Relaxed structures from a DFT study of interstitial Pd in InAl7N8 (Cm)

They can include metastable forms and reference structures, such as a clean host or a free molecule. Learned potentials proposed many of the starting structures, and made any amorphous part.

A periodic cell (Al28In4N32Pd), relaxed in r2SCAN with forces of up to 0.23 eV/Å left:
65
Lattice="-5.0701 6.3149 5.4776 5.0701 6.3149 -5.4776 -5.1002 6.3149 -5.4806" pbc="T T T"
Al -0.074 11.034 -8.149
N -0.745 9.466 -7.387
Al -2.628 9.471 -7.254
N -0.617 12.634 -7.268
Al -2.531 12.652 -7.269
N -2.927 6.336 -5.459
Al -0.015 6.366 -5.459
N 1.892 6.354 -5.458
In 0.011 9.466 -5.45
N 2.113 9.46 -5.451
Al -5.131 9.457 -5.422
N -3.182 9.48 -5.415
Al -0.032 12.577 -5.432
In -5.075 12.695 -5.447
N -2.965 12.653 -5.441
In -5.052 18.819 -5.442
Pd -4.21 16.11 -4.668
N -0.675 7.786 -4.458
N -5.747 7.945 -4.498
Al -2.545 7.903 -4.529
Al 2.55 7.887 -4.523
N -5.759 10.957 -4.495
Al -2.555 11.061 -4.528
N -0.686 11.143 -4.453
Al -2.392 14.165 -4.486
N -5.997 14.232 -4.408
N -6.013 17.281 -4.362
Al -5.106 7.861 -2.764
Al -5.106 11.076 -2.765
N -3.138 4.742 -2.665
N -3.223 7.852 -2.748
Al -0.043 7.885 -2.717
N 1.893 7.892 -2.704
Al -0.049 11.039 -2.704
N -3.223 11.089 -2.748
Al -5.131 14.247 -2.741
N -3.171 14.218 -2.705
Al -0.017 4.765 -2.63
N 1.863 4.762 -2.607
N -5.673 9.469 -2.062
Al -2.707 9.471 -1.985
N -0.722 6.342 -1.915
Al -7.576 9.467 -1.863
N -0.8 9.453 -1.931
N -0.724 12.588 -1.904
N -0.592 3.15 -1.789
Al -2.501 3.158 -1.802
Al -2.603 6.32 -1.792
Al -7.581 12.617 -1.804
N -5.67 12.633 -1.818
Al -2.608 12.63 -1.807
Al -1.055 9.407 -0.079
N -3.196 6.257 0.028
N -7.482 9.434 -0.014
In -5.191 9.451 -0.02
N -2.961 9.454 -0.019
Al -2.53 4.719 0.959
Al -2.756 7.78 1.045
Al -2.762 11.128 1.035
Al -7.404 11.152 0.98
N -5.571 7.71 1.085
N -5.538 11.22 1.063
N -3.177 4.731 2.78
Al -5.089 7.848 2.855
N -3.207 7.868 2.866

A periodic cell (Al56In8N64Pd), relaxed in r2SCAN:
129
Lattice="-10.1702 -6.3149 -0.003 10.1702 -6.3149 0.003 0.0301 -6.3149 10.9582" pbc="T T T"
N -2.977 -9.483 0.005
Al -0.029 -9.484 0.038
N 1.937 -9.458 0.027
N -7.996 -6.26 0.005
Al -5.091 -6.301 0.006
In 0.017 -6.276 0.015
N 2.13 -6.309 0.022
Al 5.071 -6.318 0.022
N 6.992 -6.31 0.004
In 0.05 -0.094 0.029
Pd 0.89 -2.845 0.824
Al -2.535 -11.049 0.947
Al -2.546 -7.915 0.945
N -0.642 -10.977 0.998
Al 2.559 -11.019 0.964
N -0.656 -8.003 1.002
Al 2.544 -7.887 0.96
Al -7.421 -7.783 0.964
N 4.442 -7.789 1.014
Al 7.469 -7.815 1.02
N -5.711 -4.831 1.014
Al -2.701 -4.849 1.019
Al 2.691 -4.774 0.976
N -5.584 -7.715 1.052
N 4.554 -4.912 1.064
N -0.864 -4.702 1.051
N -0.881 -1.657 1.105
Al -0.004 -11.037 2.748
Al -0.011 -7.901 2.748
Al -0.026 -4.692 2.736
Al -0.029 -14.219 2.808
Al -5.047 -11.078 2.785
N -3.139 -11.072 2.778
Al 5.039 -11.06 2.789
N 1.917 -11.023 2.77
N -8.22 -7.872 2.811
Al -5.041 -7.859 2.789
N -3.135 -7.87 2.78
N 1.909 -7.904 2.766
Al 5.026 -7.87 2.788
N 6.924 -7.871 2.813
N -3.235 -4.756 2.81
N 1.916 -4.72 2.77
N -0.689 -9.471 3.518
N -5.794 -6.31 3.54
N 4.359 -6.304 3.542
N -0.74 -3.156 3.557
Al -2.488 -12.629 3.665
N -0.57 -12.623 3.682
Al 2.497 -12.608 3.685
Al -7.56 -9.461 3.655
N -5.633 -9.469 3.663
Al -2.571 -9.472 3.655
Al 2.572 -9.462 3.67
N 4.484 -9.467 3.682
Al 7.545 -9.471 3.676
Al -2.476 -6.311 3.664
N -0.562 -6.3 3.664
Al 2.475 -6.308 3.668
N -2.958 -12.643 5.481
Al -0.004 -12.628 5.524
N 1.937 -12.613 5.525
In -10.15 -9.482 5.492
N -8.045 -9.47 5.484
Al -5.101 -9.47 5.511
N -3.142 -9.472 5.504
In 0.015 -9.472 5.481
N 2.124 -9.468 5.499
Al 5.063 -9.47 5.529
N 7.017 -9.474 5.523
In -5.059 -6.311 5.482
N -2.95 -6.305 5.481
Al -0.008 -6.313 5.515
N 1.933 -6.317 5.516
In 5.102 -6.317 5.48
Al -2.512 -14.211 6.432
Al 2.544 -14.203 6.431
Al -2.529 -11.068 6.405
Al 7.658 -11.052 6.44
Al -7.626 -11.048 6.426
Al 2.556 -11.041 6.449
Al -2.524 -7.878 6.409
Al 2.554 -7.892 6.445
N -0.637 -14.095 6.499
N -0.656 -11.17 6.482
N -5.753 -10.936 6.47
N 4.435 -10.945 6.493
N -5.753 -8.003 6.473
N 4.432 -7.997 6.491
N -0.65 -7.774 6.488
N -0.64 -4.858 6.509
N -3.132 -14.221 8.231
Al 0.001 -14.188 8.247
N 1.92 -14.18 8.249
Al 5.039 -14.197 8.211
N -8.25 -11.07 8.241
Al -5.13 -11.059 8.203
N -3.232 -11.082 8.187
Al -0.015 -11.06 8.225
N 7.038 -11.05 8.24
Al 5.133 -11.042 8.217
N -3.23 -7.868 8.192
Al -0.011 -7.899 8.238
Al 5.133 -7.904 8.213
N 1.906 -11.041 8.254
N 1.912 -7.896 8.257
Al 0.002 -4.77 8.255
Al -2.661 -9.476 8.935
N 4.511 -9.471 8.924
N -0.69 -12.616 9.013
N -5.778 -9.471 8.977
N -0.775 -9.487 8.995
N -0.683 -6.343 9.033
Al -2.484 -15.792 9.14
N -0.554 -15.792 9.146
Al 2.487 -15.783 9.128
Al -7.568 -12.637 9.128
N -5.651 -12.64 9.127
Al -2.578 -12.635 9.115
Al 2.592 -12.605 9.142
N 4.511 -12.617 9.14
Al 7.599 -12.635 9.13
Al 2.623 -9.472 9.106
Al -1.004 -9.53 10.846
In 5.084 -15.781 10.932
N -3.149 -12.654 10.948
N -2.917 -9.486 10.911
N 2.698 -9.504 10.943
In 5.06 -9.481 10.955

A periodic cell (Al56In8N64Pd, charge +1, atomic moments summing to 0.9 μB), relaxed in r2SCAN:
129
Lattice="-10.1702 -6.3149 -0.003 10.1702 -6.3149 0.003 0.0301 -6.3149 10.9582" pbc="T T T"
N -2.96 -9.472 0.004
Al -0.016 -9.472 0.033
N 1.949 -9.472 0.024
N -8.022 -6.31 0.018
Al -5.076 -6.304 0.009
N -3.149 -6.319 0.002
In 0.035 -6.268 0.009
N 2.149 -6.32 0.02
Al 5.096 -6.325 0.011
N 7.023 -6.311 0.004
N 2.619 -3.156 0.007
In 0.034 -0.046 0.008
Pd 0.836 -3.164 0.84
Al -2.527 -11.037 0.949
Al -2.528 -7.907 0.949
N -0.638 -10.959 1.001
Al 2.559 -11.041 0.96
N -0.639 -7.985 1.001
Al 2.559 -7.904 0.96
Al -7.434 -7.801 0.998
N 4.459 -7.788 1.009
Al 7.492 -7.814 1.018
N -5.593 -7.725 1.045
N 4.579 -4.903 1.048
N -5.711 -4.84 1.007
Al -2.68 -4.815 1.016
Al 2.739 -4.83 1.001
N -0.805 -1.684 1.049
N -0.808 -4.631 1.051
Al 0.004 -11.035 2.749
Al 0.004 -7.909 2.749
Al -5.032 -11.078 2.784
N -3.13 -11.072 2.774
Al 5.046 -11.067 2.782
N 1.922 -11.032 2.765
N -8.238 -7.893 2.777
Al -5.033 -7.867 2.784
N -3.131 -7.873 2.774
N 1.922 -7.912 2.764
Al 5.047 -7.877 2.781
N 6.953 -7.876 2.801
Al 10.15 -7.908 2.797
N -3.218 -4.754 2.799
Al -0.021 -4.723 2.795
N 1.932 -4.737 2.779
N -0.683 -9.472 3.513
N -5.794 -6.32 3.529
N 4.377 -6.31 3.531
N -0.728 -3.157 3.55
Al -2.48 -12.628 3.663
N -0.563 -12.632 3.665
Al 2.496 -12.616 3.677
Al -7.552 -9.472 3.662
N -5.632 -9.472 3.656
Al -2.564 -9.472 3.653
Al 2.585 -9.472 3.667
N 4.499 -9.472 3.676
Al 7.554 -9.473 3.681
Al -2.481 -6.317 3.663
N -0.564 -6.313 3.665
Al 2.496 -6.329 3.676
In 0.021 -15.787 5.499
N -2.952 -12.646 5.473
Al -0.001 -12.63 5.516
N 1.939 -12.62 5.515
N -8.044 -9.472 5.482
Al -5.097 -9.472 5.508
N -3.139 -9.473 5.499
In 0.022 -9.473 5.475
N 2.131 -9.472 5.495
Al 5.07 -9.472 5.527
N 7.024 -9.473 5.521
In -5.062 -6.31 5.476
N -2.952 -6.3 5.474
Al -0.001 -6.314 5.516
N 1.939 -6.324 5.515
In 5.109 -6.321 5.478
Al -2.51 -14.209 6.433
Al 2.549 -14.206 6.428
Al -7.621 -11.054 6.425
Al -2.524 -11.072 6.394
Al 7.661 -11.05 6.436
Al 2.562 -11.046 6.443
Al -2.524 -7.874 6.394
Al 2.561 -7.898 6.443
N -0.634 -14.089 6.501
N -0.65 -11.171 6.473
N -5.75 -10.941 6.465
N 4.439 -10.945 6.492
N -5.751 -8.005 6.466
N 4.439 -8 6.493
N -0.65 -7.774 6.472
N -0.635 -4.856 6.5
Al -5.034 -14.22 8.212
N -3.129 -14.219 8.236
Al 0.009 -14.183 8.245
N 1.928 -14.181 8.247
Al 5.041 -14.195 8.202
N -8.243 -11.079 8.244
Al -5.13 -11.065 8.199
N -3.23 -11.087 8.177
Al -0.008 -11.06 8.211
Al 5.137 -11.04 8.214
N 7.041 -11.041 8.239
N -3.23 -7.859 8.177
Al -0.008 -7.886 8.211
Al 0.009 -4.762 8.245
N 1.912 -11.044 8.258
N 1.912 -7.901 8.258
Al -2.678 -9.473 8.894
N 4.502 -9.473 8.935
N -0.681 -12.607 9.017
N -5.768 -9.473 8.968
N -0.776 -9.473 8.962
N -0.681 -6.338 9.016
Al -2.471 -15.787 9.136
N -0.543 -15.787 9.143
Al 2.495 -15.787 9.122
Al -7.565 -12.647 9.132
N -5.647 -12.643 9.136
Al -2.569 -12.631 9.113
Al 2.606 -12.613 9.135
N 4.523 -12.617 9.139
Al 7.601 -12.63 9.115
Al 2.623 -9.472 9.094
Al -1.049 -9.473 10.771
In 5.076 -15.787 10.926
N -2.917 -9.472 10.897
In 5.092 -9.472 10.948

A periodic cell (Al56In8N64Pd, charge +1, atomic moments summing to 0.8 μB), relaxed in r2SCAN:
129
Lattice="-10.1702 -6.3149 -0.003 10.1702 -6.3149 0.003 0.0301 -6.3149 10.9582" pbc="T T T"
N -2.951 -9.486 0.018
Al -0.018 -9.476 0.022
N 1.911 -9.491 0.009
In 5.106 -9.429 0.011
N -8.045 -6.303 0.006
Al -5.1 -6.306 0.037
N -3.135 -6.314 0.031
In -0.043 -6.314 0.003
N 2.131 -6.293 0.029
In 10.155 -6.32 0.024
N -2.929 -3.154 0.025
In 5.107 -3.183 0.018
Al -0.012 -3.15 0.019
N 1.907 -3.109 0.003
N 7.703 -6.326 0.061
Al 3.992 -6.222 0.154
Al 2.556 -11.061 0.958
Al -2.429 -11.019 0.994
N -0.639 -8.008 1.019
Al 2.396 -8.008 1.035
Al -7.614 -7.86 0.956
Al -2.537 -7.897 0.962
Al 7.794 -7.938 1.018
N -5.728 -7.779 1.008
N -5.727 -4.823 1.005
Al -2.528 -4.739 0.967
N -0.627 -4.619 1.023
N -0.564 -10.896 1.051
N 4.269 -7.807 1.085
N 4.227 -4.719 1.115
Al 2.358 -4.566 1.063
N -0.525 -1.743 1.067
N -3.192 -11.065 2.748
Al 5.085 -11.055 2.755
Al 0.033 -11.025 2.783
N 1.941 -11.024 2.78
Al -10.125 -7.915 2.793
N -8.22 -7.905 2.784
Al -5.091 -7.87 2.755
N -3.172 -7.874 2.765
Al -0.05 -7.914 2.79
N 1.857 -7.916 2.819
Al 5.072 -7.856 2.769
N 6.989 -7.869 2.752
N -3.167 -4.745 2.767
Al -0.058 -4.708 2.8
N 1.842 -4.693 2.842
Al 5.061 -4.742 2.775
N -0.725 -9.483 3.536
N -5.773 -6.302 3.521
N 4.359 -6.303 3.531
N -0.727 -3.138 3.544
Al -2.486 -12.624 3.644
N -0.56 -12.624 3.665
Al 2.515 -12.62 3.665
Al -7.562 -9.455 3.686
N -5.648 -9.463 3.678
Al -2.609 -9.473 3.657
Al 2.609 -9.473 3.677
N 4.526 -9.458 3.673
Al 7.562 -9.459 3.665
Al -2.505 -6.311 3.659
N -0.592 -6.314 3.68
Al 2.469 -6.307 3.677
In 0.024 -15.778 5.481
In -5.059 -12.628 5.475
N -2.952 -12.621 5.475
Al -0.015 -12.622 5.516
N 1.944 -12.622 5.512
N -8.038 -9.47 5.497
Al -5.084 -9.471 5.511
N -3.141 -9.461 5.511
In 0.029 -9.472 5.476
N 2.14 -9.466 5.493
Al 5.083 -9.467 5.521
N 7.024 -9.463 5.51
In -5.06 -6.306 5.476
N -2.951 -6.305 5.488
Al -0.002 -6.309 5.525
N 1.95 -6.312 5.521
Al -2.531 -14.198 6.429
Al 2.553 -14.209 6.422
Al -7.582 -11.045 6.43
Al -2.53 -11.045 6.431
Al 2.566 -11.039 6.427
Al 7.659 -11.034 6.417
Al -2.506 -7.882 6.413
Al 2.588 -7.892 6.434
N -0.657 -14.088 6.485
N -0.657 -11.157 6.486
N -5.708 -10.934 6.492
N 4.444 -10.933 6.497
N -5.739 -8.007 6.467
N 4.461 -8.004 6.501
N -0.633 -7.782 6.493
N -0.636 -4.838 6.493
N -3.152 -14.222 8.247
Al -0.03 -14.205 8.22
N 1.872 -14.222 8.22
N -8.193 -11.053 8.23
Al -10.079 -11.033 8.201
Al -5.073 -11.04 8.239
N -3.154 -11.02 8.249
Al -0.023 -11.043 8.22
N 1.881 -11.036 8.222
Al 5.09 -11.038 8.234
N 7.034 -11.034 8.238
Al -5.121 -7.941 8.191
N -3.133 -7.872 8.248
Al 0.085 -7.894 8.208
N 1.978 -7.888 8.235
Al 5.099 -7.913 8.248
N -0.481 -6.302 8.937
N -0.678 -12.623 8.998
Al 2.438 -12.633 9.015
N 4.311 -12.63 9.049
Al 7.873 -12.56 9.02
N -5.775 -9.479 9.006
N 4.413 -9.488 9.02
Al -2.473 -15.784 9.136
N -0.556 -15.794 9.14
Al 2.515 -15.789 9.127
Al -7.554 -12.627 9.137
N -5.626 -12.631 9.147
Al -2.585 -12.622 9.131
Al -2.463 -9.462 9.14
N -0.552 -9.454 9.139
Al 2.525 -9.47 9.129
Pd 5.967 -13.136 10.271

A periodic cell (Al56In8N64Pd, charge +1, atomic moments summing to 0.8 μB), relaxed in r2SCAN:
129
Lattice="-10.1702 -6.3149 -0.003 10.1702 -6.3149 0.003 0.0301 -6.3149 10.9582" pbc="T T T"
In -0.022 -12.62 0.019
N -2.928 -9.462 0.026
Al -0.015 -9.474 0.017
N 1.904 -9.518 0
In 5.108 -9.449 0.015
N -8.051 -6.323 0.003
Al -5.101 -6.315 0.035
N -3.137 -6.31 0.029
N 2.135 -6.337 0.021
Al -0.016 -3.151 0.02
In 5.104 -3.174 0.006
N -2.951 -3.141 0.018
N 1.915 -3.138 0.006
Al 3.999 -6.425 0.126
N 7.697 -6.306 0.062
Al 2.552 -11.081 0.957
Al -2.379 -11.002 1.012
N -0.627 -8.002 1.022
Al -7.619 -7.878 0.954
Al -2.525 -7.882 0.966
Al 7.74 -7.923 0.998
N -5.732 -7.794 1.007
N -5.733 -4.846 1.007
Al -2.535 -4.729 0.961
N -0.638 -4.619 1.016
Al 2.409 -4.627 1.023
N -0.565 -1.731 1.048
N -0.527 -10.881 1.064
Al 2.36 -8.062 1.062
N 4.228 -7.913 1.109
N 4.288 -4.831 1.066
N -3.179 -11.073 2.748
Al 0.043 -11.025 2.793
N 1.948 -11.037 2.785
Al -10.139 -7.917 2.777
N -8.231 -7.916 2.774
Al -5.085 -7.884 2.752
N -3.168 -7.878 2.765
Al -0.057 -7.918 2.799
N 1.842 -7.933 2.839
Al 5.059 -7.886 2.77
N 6.977 -7.878 2.751
Al -5.092 -4.756 2.753
N -3.173 -4.751 2.763
Al 5.075 -4.772 2.76
Al -0.044 -4.713 2.784
N 1.865 -4.711 2.807
N -0.728 -9.487 3.542
N -5.774 -6.323 3.52
N 4.359 -6.323 3.523
N -0.723 -3.146 3.533
Al -2.485 -12.634 3.641
N -0.56 -12.632 3.662
Al 2.514 -12.636 3.664
Al -7.562 -9.469 3.668
N -5.645 -9.484 3.662
Al -2.609 -9.481 3.66
Al 2.607 -9.487 3.686
N 4.521 -9.479 3.679
Al 7.563 -9.469 3.659
Al -2.504 -6.313 3.658
N -0.591 -6.31 3.678
Al 2.47 -6.32 3.671
In -5.061 -12.627 5.469
N -2.954 -12.635 5.473
Al -0.016 -12.634 5.513
N 1.942 -12.634 5.51
In -10.143 -9.472 5.471
N -8.031 -9.477 5.485
Al -5.088 -9.475 5.514
N -3.147 -9.477 5.504
In 0.022 -9.478 5.479
N 2.13 -9.47 5.496
Al 5.085 -9.468 5.511
N 7.027 -9.482 5.514
In -5.06 -6.32 5.474
N -2.952 -6.322 5.488
Al -0.003 -6.316 5.522
N 1.949 -6.314 5.516
Al -2.531 -14.211 6.428
Al 2.565 -14.218 6.423
Al -2.534 -11.058 6.426
Al 7.663 -11.061 6.418
Al -7.584 -11.05 6.429
Al 2.551 -11.046 6.418
Al -2.513 -7.907 6.415
Al 2.586 -7.896 6.43
N -0.657 -14.1 6.482
N -0.66 -11.168 6.482
N -5.711 -10.937 6.495
N 4.429 -10.933 6.466
N -5.727 -8.009 6.492
N 4.46 -8.005 6.491
N -0.638 -7.789 6.489
N -0.635 -4.844 6.492
N -3.155 -14.234 8.245
Al -0.024 -14.213 8.215
N 1.881 -14.221 8.217
Al 5.091 -14.218 8.233
Al -10.091 -11.05 8.204
N -8.197 -11.054 8.23
Al -0.032 -11.051 8.217
Al -5.072 -11.027 8.241
N -3.153 -11.034 8.246
N 1.87 -11.033 8.216
Al 5.045 -10.997 8.19
N -3.14 -7.909 8.236
Al 0.086 -7.906 8.201
N 1.972 -7.886 8.229
Al 5.095 -7.898 8.237
N 7.031 -11.07 8.254
N -0.493 -6.325 8.936
Al 7.858 -12.703 9.035
N -0.678 -12.634 8.995
Al 2.436 -12.623 9.007
N -5.759 -9.453 9.015
N 4.391 -9.456 9.003
Al -2.464 -15.79 9.14
N -0.553 -15.801 9.135
Al 2.522 -15.788 9.126
Al -7.557 -12.629 9.134
N -5.629 -12.623 9.145
Al -2.585 -12.633 9.13
N 4.313 -12.628 9.052
Al -2.474 -9.473 9.135
N -0.557 -9.463 9.137
Al 2.511 -9.465 9.122
Pd 5.961 -12.038 10.294
In -0.006 -12.626 10.956

A periodic cell (Al28In4N32Pd, charge +3, atomic moments summing to 0.8 μB), relaxed in r2SCAN with forces of up to 0.17 eV/Å left:
65
Lattice="-5.0701 6.3149 5.4776 5.0701 6.3149 -5.4776 -5.1002 6.3149 -5.4806" pbc="T T T"
Al 0.21 11.121 -8.109
N -0.737 9.531 -7.47
Al -2.566 15.778 -7.371
Al -2.467 12.648 -7.29
N -0.55 12.634 -7.273
Al -2.748 9.414 -7.114
In -5.068 6.339 -5.484
N 1.805 6.449 -5.505
Al -0.175 6.46 -5.519
N 2.12 9.476 -5.459
In -5.06 12.643 -5.461
N -2.962 12.628 -5.456
N -2.955 15.739 -5.485
Al -4.865 15.773 -5.542
N -2.888 6.323 -5.441
Al -5.141 9.472 -5.373
In 0.027 9.504 -5.44
Al -0.031 12.594 -5.422
N -3.203 9.474 -5.343
Al 2.542 7.9 -4.514
N -5.748 10.98 -4.453
Al -2.546 11.059 -4.471
Al -2.483 14.166 -4.496
N -5.785 14.421 -4.469
Al -2.554 7.912 -4.448
N -0.694 7.851 -4.444
N -5.752 7.981 -4.444
N -0.677 11.158 -4.446
N -5.145 17.216 -4.438
N -2.983 4.732 -2.652
N 1.885 4.747 -2.674
Al -5.061 7.907 -2.719
Al 0.018 7.896 -2.72
N 1.923 7.859 -2.715
Al -5.068 11.056 -2.722
N -3.169 11.05 -2.671
Al -0.006 11.074 -2.706
Al -5.048 14.216 -2.712
N -3.163 14.244 -2.721
Al -0.119 4.736 -2.611
N -3.156 7.924 -2.642
N -5.761 9.484 -2.019
N -0.665 6.353 -1.922
N -0.724 12.617 -1.925
N -5.685 12.659 -1.863
Al -2.453 3.133 -1.783
N -0.543 3.128 -1.761
Al -2.535 6.35 -1.782
Al -2.452 9.506 -1.799
N -0.533 9.478 -1.79
Al -7.585 12.6 -1.82
Al -2.605 12.644 -1.813
In -5.247 9.374 -0.06
N -3.16 6.264 0.027
N -3.017 9.523 0.059
Al -3.491 11.226 0.888
Al -2.519 4.724 0.973
Al -2.66 7.759 0.955
Al -7.612 11.048 0.97
N -5.503 11.191 1.004
N -5.68 7.736 1.061
Pd -1.752 9.82 1.701
N -3.166 4.749 2.771
Al -5.089 7.851 2.808
N -3.185 7.851 2.816

A periodic cell (Al28In4N32Pd), relaxed in r2SCAN:
65
Lattice="-5.0701 6.3149 5.4776 5.0701 6.3149 -5.4776 -5.1002 6.3149 -5.4806" pbc="T T T"
Al -0.068 11.027 -8.191
N -0.743 9.456 -7.432
Al -2.636 9.459 -7.285
Al -2.522 12.637 -7.312
N -0.612 12.634 -7.308
Pd -4.315 16.105 -6.202
Al -0.045 6.347 -5.475
N -3.18 9.466 -5.454
In 0.003 9.465 -5.48
N 2.111 9.454 -5.518
Al -0.05 12.588 -5.491
In -5.085 12.746 -5.491
N -2.975 12.662 -5.479
N -5.732 7.939 -4.558
Al -2.557 7.884 -4.557
Al 2.565 7.874 -4.604
N -5.734 10.964 -4.554
Al -2.571 11.055 -4.562
N -0.688 7.781 -4.498
N -0.701 11.16 -4.521
Al -2.429 14.181 -4.518
N -6.051 14.149 -4.309
N -6.044 17.352 -4.315
N -3.205 4.715 -2.76
Al -5.084 7.844 -2.818
N 1.936 7.845 -2.802
N -3.21 7.862 -2.767
Al -0.034 7.886 -2.757
Al -5.099 11.068 -2.811
N -3.223 11.069 -2.77
Al -0.055 11.079 -2.786
N -3.216 14.218 -2.768
Al -0.041 4.763 -2.654
Al -5.144 14.198 -2.707
N 1.833 4.752 -2.617
N -5.63 9.451 -2.094
N -0.739 6.344 -1.952
Al -7.479 9.421 -2.002
N -0.801 9.475 -2.033
N -0.758 12.612 -1.966
Al -2.536 3.148 -1.873
Al -2.621 6.306 -1.858
Al -2.655 9.469 -1.944
Al -2.633 12.626 -1.863
N -0.629 3.154 -1.832
Al -7.59 12.593 -1.829
N -5.68 12.597 -1.817
Al -0.024 3.14 0.007
N -3.211 6.241 -0.04
N -2.955 9.45 0.022
N -7.553 9.467 0.031
In -5.201 9.472 -0.041
In 0.014 12.469 -0.023
N -8.031 12.602 0.005
N -3.205 12.667 -0.038
Al -1.088 9.417 0.32
Al -2.505 4.717 0.874
N -5.589 7.724 1.035
Al -2.814 7.719 1.041
Al -7.488 11.074 0.967
N -5.582 11.214 1.048
Al -2.798 11.178 1.034
N -3.125 4.747 2.673
Al -5.119 7.864 2.816
N -3.244 7.85 2.864

A periodic cell (Al28In4N32Pd, charge +4), relaxed in HSE06 with forces of up to 0.15 eV/Å left:
65
Lattice="-5.0701 6.3149 5.4776 5.0701 6.3149 -5.4776 -5.1002 6.3149 -5.4806" pbc="T T T"
Al -0.161 11.252 -8.049
N -0.635 9.471 -7.515
Al -2.626 9.471 -7.29
Al -2.546 12.695 -7.258
Al -2.656 15.786 -7.278
N -0.63 12.745 -7.203
N -3.129 9.471 -5.455
In 0.039 9.471 -5.461
N 2.123 9.471 -5.452
In -5.053 12.621 -5.488
N -2.97 6.298 -5.446
Al 0.014 6.315 -5.398
N 1.954 6.332 -5.448
Al -5.092 9.471 -5.413
N -2.969 12.645 -5.446
N -2.92 15.786 -5.301
N -0.66 7.785 -4.499
Al -2.535 7.889 -4.548
Al 2.556 7.912 -4.493
N -5.742 7.984 -4.461
N -5.741 10.958 -4.462
Al -2.535 11.054 -4.548
N -0.66 11.158 -4.499
Al -2.361 14.123 -4.525
N -5.722 14.332 -4.425
N -5.722 17.241 -4.424
Pd -4.362 15.788 -3.785
N -3.227 4.65 -2.765
Al -0.032 7.868 -2.751
Al -0.033 11.075 -2.75
N -3.228 14.292 -2.765
Al 0.031 4.753 -2.66
N 1.952 4.774 -2.655
Al -5.127 7.941 -2.723
N -3.224 7.879 -2.747
N 1.874 7.894 -2.691
Al -5.128 11.002 -2.723
N -3.224 11.064 -2.748
Al -5.23 14.004 -2.571
Al -2.613 9.472 -2.001
N -0.73 6.312 -1.946
N -5.814 9.471 -1.918
N -0.69 9.471 -1.936
N -0.731 12.63 -1.945
N -0.536 3.157 -1.787
Al -2.595 6.363 -1.807
Al -7.617 12.562 -1.781
Al -2.596 12.579 -1.807
Al -2.414 3.156 -1.739
N -5.701 12.513 -1.726
Al -0.904 9.472 -0.145
N -3.115 6.296 0.029
In -5.043 9.471 -0.004
N -2.823 9.471 -0.01
In -10.123 12.636 -0.011
Al -5.055 6.313 0.08
Al -2.513 4.715 0.984
Al -2.631 7.827 1.024
Al -7.431 11.135 0.952
Al -2.632 11.115 1.024
N -5.585 7.785 1.058
N -5.585 11.158 1.057
N -3.196 4.733 2.786
Al -5.04 7.874 2.818
N -3.119 7.853 2.823

A periodic cell (Al28In4N32Pd, charge +3, net moment 1 μB), relaxed in HSE06 with forces of up to 0.11 eV/Å left:
65
Lattice="-5.0701 6.3149 5.4776 5.0701 6.3149 -5.4776 -5.1002 6.3149 -5.4806" pbc="T T T"
Al -0.141 11.247 -8.098
N -0.623 9.471 -7.542
Al -2.611 9.471 -7.304
Al -2.545 12.686 -7.257
Al -2.641 15.785 -7.271
N -0.629 12.73 -7.214
In -5.059 6.323 -5.485
N -3.127 9.471 -5.462
In 0.033 9.472 -5.487
N 2.119 9.473 -5.452
In -5.058 12.628 -5.489
N -2.967 6.3 -5.444
Al 0.008 6.328 -5.407
N 1.931 6.348 -5.448
Al -5.095 9.474 -5.42
N -2.968 12.641 -5.44
N -2.879 15.781 -5.309
N -0.662 7.796 -4.492
Al -2.536 7.892 -4.544
Al 2.554 7.915 -4.496
N -5.741 7.997 -4.463
N -5.738 10.955 -4.464
Al -2.535 11.049 -4.541
N -0.659 11.147 -4.493
Al -2.364 14.112 -4.493
N -5.781 14.292 -4.437
N -5.825 17.317 -4.434
Pd -4.327 15.79 -3.843
N -3.192 4.699 -2.736
Al 0.02 4.756 -2.657
Al -5.124 7.937 -2.724
N -3.22 7.879 -2.743
Al -0.032 7.877 -2.739
N 1.879 7.895 -2.688
Al -5.121 11.006 -2.723
N -3.217 11.054 -2.741
Al -0.027 11.063 -2.74
N -3.175 14.21 -2.708
N 1.931 4.774 -2.646
Al -5.182 14.011 -2.61
Al -2.613 9.467 -1.983
N -0.721 6.32 -1.946
N -5.803 9.472 -1.921
N -0.69 9.471 -1.904
N -0.711 12.616 -1.944
Al -2.434 3.144 -1.753
N -0.547 3.154 -1.791
Al -2.592 6.343 -1.812
Al -7.613 12.572 -1.784
Al -2.582 12.587 -1.803
N -5.699 12.529 -1.74
Al -0.923 9.491 -0.098
N -3.128 6.285 0.028
In -5.055 9.468 0.004
N -2.848 9.473 -0.004
Al -5.059 6.301 0.072
Al -2.513 4.714 0.981
Al -2.629 7.812 1.02
Al -7.431 11.14 0.968
Al -2.65 11.141 1.024
N -5.585 7.772 1.057
N -5.584 11.168 1.055
N -3.187 4.73 2.788
Al -5.045 7.867 2.82
N -3.131 7.854 2.823
